Computed values

| crystal | space group | system | theory | remark | result | observed |
|---|---|---|---|---|---|---|
| orthorhombic Y2RuNiGe4 | Amm2 | - | DFT-r2SCAN | - | volume 18.4 Å³ per atom | - |
| rhombohedral Ba2LaTaO6 | R-3 | - | r2SCANh | doubtful: the cell's symmetry or starting geometry may have kept it from a lower structure | calculated band gap 5.02 eV | - |
| chalcopyrite silver aluminum diselenide | I-42d | under uniaxial strain of +1.6% in the [110] direction, other dimensions fixed | r2SCAN0 | - | calculated smallest direct gap 3.237 eV; median energy of the optical transitions 7.546 eV | unstrained AgAlSe2 (chalcopyrite, I-42d): band gap 2.55 eV |
| trigonal Ga4B2As5Sb | P3m1 | - | DFT-r2SCAN | - | shear modulus (Hill average) 50.73 GPa; Young's modulus (Hill average) 125.2 GPa; elastic constant C11 144.3 GPa; elastic constant C12 44.78 GPa; elastic constant C13 35.65 GPa; elastic constant C33 189.9 GPa | - |
| trigonal BaCa2CdSi2O8 | P-3m1 | - | SevenNet-0 (machine-learned potential) | - | volume 14.1 Å³ per atom | - |
| monoclinic Pb3CdSeTe3 | Cm | 6 GPa | DFT-PBEsol | - | volume 27.6 Å³ per atom | - |
| cubic potassium metaniobate | Pm-3m | 8 GPa | MVS | doubtful | hole mass (harmonic mean over directions) 1.399 m_e | - |
| monoclinic ZrSn2S4Se2 | Cm | +0.8% strain applied along the [010] axis | TASK | - | hole mass (harmonic mean over directions) 0.508 m_e | - |
| Pt2NiSi | Fmmm | - | DFT-PBEsol | doubtful: the average over energy may be far from the value at the Fermi level itself, and can even change the other way | density of states within about 0.2 eV of the Fermi level 0.379 states/eV per atom | - |
| Pd3In | Pm-3m | - | DFT (LDA) | - | calculated band gap 0.00 eV | - |
| monoclinic ZrTa2W8 | C2/m | - | PET-MAD-S 1.6 (machine-learned potential) | - | lowest optical phonon at the zone centre (negative if imaginary) 95.91 cm⁻¹ | - |
| rhombohedral Na3LuCl6 | R3 | - | DFT-HSE06 | - | volume 26.2 Å³ per atom | - |